We ran PBE on Mg2SnSiO6 (space group R3) (keeping the Mg2GeSiO6 lattice) and found that its average nearest-neighbor distance is 1.858 Å and its ⟨d_NN⟩ (Sn site, 6-fold coordination) is 2.049 Å.